Simulation summary

| formula | symmetry | theory | result |
|---|---|---|---|
| Sc2GaAl2 | Amm2, no. 38 | DFT (r2SCAN) | mean Bader charge (Sc) 1.34 e; mean Bader charge (Ga) -1.81 e; mean Bader charge (Al) -0.43 e |
| CsCrUO6 | P21/c | r2SCAN+U | mean Bader charge (Cs) 0.92 e; mean Bader charge (Cr) 2.13 e; mean Bader charge (U) 3.08 e; mean Bader charge (O) -1.02 e |
| MgRhB | P6222, no. 180 | DFT (r2SCAN) | mean Bader charge (Mg) 1.60 e; mean Bader charge (Rh) -1.19 e; mean Bader charge (B) -0.42 e |
| La2AlSb4 | P-4m2 | r2SCAN+rVV10 | mean Bader charge (La) 1.49 e; mean Bader charge (Al) 1.52 e; mean Bader charge (Sb) -1.13 e |
| La2MgNiBi | P4/mmm | r2SCAN+rVV10 | mean Bader charge (La) 1.22 e; mean Bader charge (Mg) 1.35 e; mean Bader charge (Ni) -2.11 e; mean Bader charge (Bi) -1.69 e |
| Sr2IrAgC | P4/mmm, no. 123 | DFT (r2SCAN) | mean Bader charge (Sr) 1.40 e; mean Bader charge (Ir) -0.67 e; mean Bader charge (Ag) -0.91 e; mean Bader charge (C) -1.22 e |
| Y2Pd3ZnAl4 | P-4m2, no. 115 | DFT (r2SCAN) | mean Bader charge (Y) 1.75 e; mean Bader charge (Pd) -2.65 e; mean Bader charge (Zn) -0.91 e; mean Bader charge (Al) 1.35 e |
| CaYAgAu | F-43m | DFT (r2SCAN) | mean Bader charge (Ca) 1.35 e; mean Bader charge (Y) 1.66 e; mean Bader charge (Ag) -1.22 e; mean Bader charge (Au) -1.79 e |